DFT results

PBE0-D3(BJ)/SMD//B3LYP-D4 run on oxidative attack of aqueous HO2⁻ on the Ge–Si bond of the GeH(SiH3)F–SiH3 cluster model of SiGe, 3 further explicit waters, etchant at 1 mol/L, multistep oxidation (remark: this method missed its lab check; the vibrations don't confirm a saddle) finished: Gibbs energy of the second transition state relative to the separated reactants (Si-O forms and Ge-O breaks, 25 °C) = 24.9 kJ/mol
LC-ωPBE-D3(BJ)/SMD//B3LYP-D4 run on reaction of H3O⁺(aq) with the GaP model cluster Ga(OH)2(H2O)-PH2 that hydrolyzes the Ga–P bond, 4 further explicit waters, etchant at 1 mol/L, hydrolysis (remark: this method missed its lab check; in ωB97M-V/SMD it lies below a neighboring minimum, so is no barrier from that side; includes the metal's uptake of water; the metal may hold too few waters) finished: relative free energy of TS2 at 25 °C (Ga-P cleavage, separated reactants taken as zero) = -8.4 kJ/mol
r2SCAN-D4/SMD//B3LYP-D4 run on the aqueous cleavage of the Si-Si bond of SiH3-SiH3 (a cluster model of silicon) by F⁻, 3 further explicit waters, etchant at 1 mol/L, associative path (remark: this method missed its lab check; no saddle was found, so a constrained structure stands in for it; in ωB97M-V/SMD it lies below a neighboring minimum, so is no barrier from that side) finished: Gibbs free energy of TS2 (Si–Si bond cleavage) relative to the separated reactants at 25 °C = 86.4 kJ/mol
PBE0-D3(BJ)/SMD//B3LYP-D4 run on the aqueous cleavage of the Si-O bond of Si(OSiH3)(OH)2-OSiH3 (a cluster model of SiO2) by water (helped by H2PO4⁻), 3 further explicit waters, etchant at 1 mol/L, associative path (remark: this method missed its lab check; in ωB97M-V/SMD it lies below a neighboring minimum, so is no barrier from that side) finished: TS2 free energy referenced to the free reactants (H-transfer step, T = 25 °C) = 51.8 kJ/mol
PBE0-D3(BJ)/SMD//B3LYP-D4 run on B-O bond breaking by aqueous HCl etchant in a B(OH)2-OSi(OH)3 cluster model of BSG (borosilicate glass), 3 further explicit waters, etchant at 1 mol/L, its parts already together, associative path (remark: this method missed its lab check; in ωB97M-V/SMD it lies below a neighboring minimum, so is no barrier from that side) finished: TS2 free energy referenced to the free reactants (H-transfer step, T = 25 °C) = 78.0 kJ/mol
r2SCAN-D4/SMD//B3LYP-D4 run on Si-N bond breaking by HF2⁻(aq) in SiCN modeled as a Si(CH3)2(NH2)-NHSiH3 cluster, 3 further explicit waters, etchant at 1 mol/L, associative path (remark: this method missed its lab check; in ωB97M-V/SMD it lies below a neighboring minimum, so is no barrier from that side) finished: free energy at 25 °C of the second activated complex (2 hydrogen transfers) relative to the sum of the individual reactant free energies = 46.3 kJ/mol, G(TS3, Si-N breaking + H transfer) − G(separated reactants) at 25 °C = 45.1 kJ/mol
ωB97M-V/C-PCM//B3LYP-D4 run on hydrolysis of the Si–O bond of Si(CH3)2F-OSiH3 (a low-k organosilicate cluster model) in aqueous solution, 3 further explicit waters, in pure water, associative path (remark: this method missed its lab check; in ωB97M-V/SMD it lies below a neighboring minimum, so is no barrier from that side) finished: G(TS2) − G(separated reactants) for Si–O bond breaking with H transfer at 25 °C = 97.2 kJ/mol
r2SCAN-D4/SMD//B3LYP-D4 run on In–O scission in In2O3 by NH2OH(aq) (attacking atom: O, cluster model: In(OH)2(H2O)-OIn(OH)2(H2O)), 3 further explicit waters, etchant at 1 mol/L, a path on which the metal first binds the new group (remark: this method missed its lab check; in ωB97M-V/SMD it lies below a neighboring minimum, so is no barrier from that side; includes the metal's uptake of water; the metal may hold too few waters; forms with a further bridge, which can be much lower, were left out) finished: TS2 free energy referenced to the free reactants (H-transfer step, T = 25 °C) = -58.6 kJ/mol
ωB97M-V/C-PCM//B3LYP-D4 run on aqueous cleavage of the Si-O bond of Si(CH2SiH3)(OH)2-OSiH3 (a cluster model of a low-k film or a silane's monolayer) by HF with H3O⁺, 3 further explicit waters, etchant at 1 mol/L, its parts already together, associative path (remark: this method missed its lab check; in ωB97M-V/SMD it lies below a neighboring minimum, so is no barrier from that side) finished: TS2 free energy referenced to the free reactants (H-transfer step, T = 25 °C) = 23.8 kJ/mol, relative Gibbs energy of TS4 (hydrogen transfer, 25 °C, separated reactants taken as zero) = 36.7 kJ/mol, Gibbs free energy of the fifth transition state (Si–O bond cleavage) relative to the separated reactants at 25 °C = 42.3 kJ/mol
ωB97M-V/SMD//B3LYP-D4 run on aqueous cleavage of the Si-O bond of SiF2-O in the ring SiF2O(SiH2O)2 (a cluster model of strained SiO2) by water (helped by H3PO4), 3 further explicit waters, etchant at 1 mol/L, associative path (remark: this method missed its lab check; in ωB97M-V/SMD it lies below a neighboring minimum, so is no barrier from that side) finished: TS2 free energy referenced to the free reactants (H-transfer step, T = 25 °C) = 33.5 kJ/mol, G(TS3, Si-O breaking + H transfer) − G(separated reactants) at 25 °C = 35.9 kJ/mol
ωB97M-V/SMD//B3LYP-D4 run on water-induced Ge–O bond scission in aqueous GeCl(OH)2-OGeH3 (a molecular model of GeO2), 3 further explicit waters, in pure water, associative path (remark: this method missed its lab check; in ωB97M-V/SMD it lies below a neighboring minimum, so is no barrier from that side) finished: TS2 free energy referenced to the free reactants (H-transfer step, T = 25 °C) = 20.9 kJ/mol, TS3 free energy referenced to the free reactants (H transfer, 25 °C) = 11.9 kJ/mol
ωB97M-V/SMD//B3LYP-D4 run on splitting of In(OH)2(H2O)-OIn(OH)2(H2O) (model cluster for In2O3) at its In–O bond by the HF2⁻ anion together with the NH4⁺ cation in aqueous medium, 3 further explicit waters, etchant at 1 mol/L, its parts already together, a path on which the metal first binds the new group (remark: this method missed its lab check; no saddle was found, so a constrained structure stands in for it; in ωB97M-V/SMD it lies below a neighboring minimum, so is no barrier from that side; includes the metal's uptake of water; the metal may hold too few waters; forms with a further bridge, which can be much lower, were left out) finished: relative free energy of TS2 at 25 °C (In-O cleavage, separated reactants taken as zero) = -38.3 kJ/mol
LC-ωPBE-D3(BJ)/SMD//B3LYP-D4 run on the aqueous cleavage of the Ge-O bond of Ge(OH)3-OH by HCl, 3 further explicit waters, etchant at 1 mol/L, its parts already together, associative path (remark: this method missed its lab check; in ωB97M-V/SMD it lies below a neighboring minimum, so is no barrier from that side) finished: TS2 free energy referenced to the free reactants (H-transfer step, T = 25 °C) = 17.3 kJ/mol
PBE0-D3(BJ)/SMD//B3LYP-D4 run on Hf-O bond-breaking reaction in wet etching of Hf silicate by aqueous H3PO4 (cluster model Hf(OH)3-OSi(OH)3), 3 further explicit waters, etchant at 1 mol/L, a path on which the metal first binds the new group (remark: this method missed its lab check; in ωB97M-V/SMD it lies below a neighboring minimum, so is no barrier from that side; includes the metal's uptake of water; the metal may hold too few waters; forms with a further bridge, which can be much lower, were left out) finished: TS2 free energy referenced to the free reactants (H-transfer step, T = 25 °C) = -62.2 kJ/mol
r2SCAN-D4/SMD//B3LYP-D4 run on F⁻-induced Ge-Ge bond breaking in Ge(GeH3)2F-GeH3 (a germanium cluster model) in water, 3 further explicit waters, etchant at 1 mol/L, associative path (remark: this method missed its lab check; the vibrations don't confirm a saddle) finished: Gibbs energy of the second transition state relative to the separated reactants (Ge-O forms and Ge-Ge breaks, 25 °C) = 119.2 kJ/mol
ωB97M-V/C-PCM//B3LYP-D4 run on aqueous Si(OSiH3)3-OSiH3 + HF reaction (Si–O cleavage, SiO2 cluster model), 3 further explicit waters, etchant at 1 mol/L, associative path (remark: this method missed its lab check; in ωB97M-V/SMD it lies below a neighboring minimum, so is no barrier from that side) finished: TS2 free energy referenced to the free reactants (H-transfer step, T = 25 °C) = 60.8 kJ/mol, ΔG(TS3, Si–O cleavage) vs. separated reactants at 25 °C = 52.4 kJ/mol